Task: estimate the DFT-r2SCAN result for CaMg<sub>2</sub>O<sub>8</sub>P<sub>2</sub> [#147] (at 600 K).
Answer: lattice contribution to the thermal conductivity parallel to a 2.1 W m⁻¹ K⁻¹, b-axis lattice thermal conductivity 2.1 W m⁻¹ K⁻¹ and lattice part of the thermal conductivity along c 1.9 W m⁻¹ K⁻¹

Task: estimate the r2SCAN+rVV10 result for F<sub>2</sub>O<sub>6</sub>PdS<sub>2</sub> [#147] (at 300 K).
Answer: lattice contribution to the thermal conductivity parallel to a 2.4 W m⁻¹ K⁻¹, b-axis lattice thermal conductivity 2.4 W m⁻¹ K⁻¹ and lattice part of the thermal conductivity along c 0.88 W m⁻¹ K⁻¹

Task: estimate the DFT-r2SCAN result for Ca6Co(CN2)2N3 [P21212] (at 300 K).
Answer: lattice contribution to the thermal conductivity parallel to a 2.9 W m⁻¹ K⁻¹, b-axis lattice thermal conductivity 1.8 W m⁻¹ K⁻¹ and lattice part of the thermal conductivity along c 5.2 W m⁻¹ K⁻¹

Q: What does r2SCAN+U give for ZnNiP4O12 [C2/c] (at 300 K)?
A: The lattice contribution to the thermal conductivity is 2.3 W m⁻¹ K⁻¹, the monoisotopic lattice thermal conductivity is 2.3 W m⁻¹ K⁻¹, the κ<sub>L</sub> at 100 nm grain size is 1.9 W m⁻¹ K⁻¹, the thermal diffusivity α (lattice only) is 1.0 mm²/s and the heat-capacity-weighted mean anharmonic linewidth relative to frequency (%) is 2.0.

Task: estimate the r2SCAN+rVV10 result for C3H4LiN7O [P-1] (at 300 K).
Answer: lattice contribution to the thermal conductivity 3.7 W m⁻¹ K⁻¹, monoisotopic lattice thermal conductivity 3.7 W m⁻¹ K⁻¹, κ<sub>L</sub> at 100 nm grain size 3.0 W m⁻¹ K⁻¹ and heat-capacity-weighted mean anharmonic linewidth relative to frequency (%) 1.8

Task: estimate the DFT-r2SCAN result for K<sub>2</sub>O<sub>6</sub>P<sub>2</sub>Sr [#12] (at 300 K).
Answer: lattice contribution to the thermal conductivity parallel to a 2.2 W m⁻¹ K⁻¹, b-axis lattice thermal conductivity 1.8 W m⁻¹ K⁻¹ and lattice part of the thermal conductivity along c 2.0 W m⁻¹ K⁻¹

Task: estimate the DFT-r2SCAN result for K<sub>2</sub>O<sub>12</sub>SrV<sub>4</sub> [#125] (at 300 K).
Answer: lattice contribution to the thermal conductivity parallel to a 1.2 W m⁻¹ K⁻¹, b-axis lattice thermal conductivity 1.2 W m⁻¹ K⁻¹ and lattice part of the thermal conductivity along c 1.7 W m⁻¹ K⁻¹

Q: What does DFT-r2SCAN give for beta-Li<sub>2</sub>O<sub>4</sub>S [#14] (at 300 K)?
A: The lattice contribution to the thermal conductivity parallel to a is 4.6 W m⁻¹ K⁻¹, the b-axis lattice thermal conductivity is 6.5 W m⁻¹ K⁻¹ and the lattice part of the thermal conductivity along c is 4.8 W m⁻¹ K⁻¹.